[HSE06+D3] monoclinic CI3F3Si (C2/m): crystal density = 3.171 g/cc, average nearest-neighbor distance = 1.823 Å, unit cell dimension a = 12.68 Å, cell length b = 10.90 Å, c = 7.344 Å, lattice angle β of the conventional cell = 99.69 deg
[rVV10] rhombohedral CBrN (R3m): average electron effective mass = 0.85 m₀
[rSCAN] rhombohedral LiLuTe2 (R-3m): orientationally averaged effective hole mass (harmonic average) = 0.372 m₀
[PBEsol+DMFT] LaPtPd2Ga2 (Cmmm): computed VBM–CBM gap = 0.00 eV
[PBEsol] monoclinic Sn6Ge7Pb3 (Pm), at 1 GPa: volume = 29.7 Å³/atom
[r2SCAN] trigonal Sc2In3YN6 (P3m1) (remark: doubtful): orientationally averaged effective hole mass (harmonic average) = 0.459 m₀
[r²SCAN+rVV10] monoclinic Sc2PdSi2 (C2/m) (remark: doubtful: the average over energy may be far from the value at the Fermi level itself, and can even change the other way): near-Fermi-level density of states (DOS, window half-width ≈ 0.2 eV) = 0.673 states/eV per atom
[BEEF-vdW] FeCo2Ir2ZnGa2 (P4mm): volume = 13.0 Å³/atom